the reaction SiH3Cl* → SiH3* + Cl* on Si-terminated CoSi2(111) | RPBE//rev-vdW-DF2 (remark: not checked against measurements) | reaction energy E_rxn, non-interacting separate adsorbates: -0.46 eV
the reaction CH3NH* → CH3N* + H* on Ni(111) | optB88-vdW//rev-vdW-DF2 (remark: not checked against measurements) | reaction energy E_rxn, non-interacting separate adsorbates: -0.53 eV
Ir [Fm3̄m], free-standing (111) nanofilm (thickness 4 nm), 18-layer slab at 300 K, current in the [12̄1] direction | DFT-r2SCAN (remark: not checked against measurements; a lower magnetic state may have been missed) | width-normalized ballistic conductance at ΔEF = -0.2 eV: 86.5 G₀/nm | width-normalized ballistic conductance at ΔEF = -0.1 eV: 86.9 G₀/nm | width-normalized ballistic conductance at ΔEF = +0.1 eV: 85.2 G₀/nm | width-normalized ballistic conductance at ΔEF = +0.2 eV: 86.1 G₀/nm
protolytic elimination of HCl from RhCl(CO)₂ + H₂O₂ to form Rh(OOH)(CO)₂ in the gas phase | transition-state theory with Eckart tunneling on r²SCAN-D4//ωB97X-D3(BJ) (remark: the same calculation in ωB97M-V missed its lab check on rates) | log10 k_HPL at 100 °C (k in cm³/molecule/s): -14.2 | log10 k_HPL at 200 °C (k in cm³/molecule/s): -14.3 | log10 k_HPL at 300 °C (k in cm³/molecule/s): -14.3 | log10 k_HPL at 400 °C (k in cm³/molecule/s): -14.3